We ran LAK on r2SCAN geometries on an O atom (bonded to 1 In and 3 Zn; 2.80 Å from the defect) at an O vacancy holding one H (charge +1; as H on metal; the missing O was bonded to 1 In, 1 Ga and 1 Zn; nearest metals In at 1.7 Å, Ga at 2.1 Å, Zn at 2.2 Å, Zn at 2.8 Å and Ga at 3.0 Å) in amorphous InGaZnO4 (cooled at 3 K/ps) (remark: such values missed their lab check; a learned potential made the glass) and found that its ¹⁷O quadrupolar coupling constant C_Q is -2.77 MHz.

We ran rev-vdW-DF2 on Ru_5/α-cristobalite SiO2(101), F coverage 4.9 per nm² (lowest form found, unreacted with the surface) (remark: the same calculation in r2SCAN+rVV10 missed its lab check; rests on an intact structure that is metastable against reacting with the surface) and found that its energy per metal atom referenced to the bulk phase of the metal is 3.25 eV, its E_bind per atom, free-atom reference (positive = stable) is 3.91 eV and its energy cost of dividing into two surface-bound clusters with 3 and 2 atoms is 6.22 eV.

We ran transition-state theory on optB88-vdW//r2SCAN+rVV10 on the reaction Si-H* + AsH3 → Si-AsH2* + H2 on (110)-oriented silicon terminated with one hydrogen per topmost surface atom (1.25 nm² cell, gas at 10 Pa) (remark: r2SCAN+rVV10 missed its lab check on sticking probabilities) and found that its kB T² d ln k/dT for the reaction from the adsorbed state at 250 °C is 1.91 eV, its lg(k/s⁻¹) for the reaction starting from the adsorbed state, 250 °C is -6.8, its lg(k_rev/s⁻¹), T = 250 °C is -11.4 and its decadic logarithm of the reaction probability per incident molecule at 250 °C is -19.8.

We ran r2SCAN+rVV10//rev-vdW-DF2 on the reaction cyclo[BBB]* → BBB* on Rh(211) (remark: not checked against measurements; the surface itself rearranges; the slab's lower magnetic state isn't used) and found that its surface reaction energy ΔE, each adsorbate in its own cell is -0.85 eV.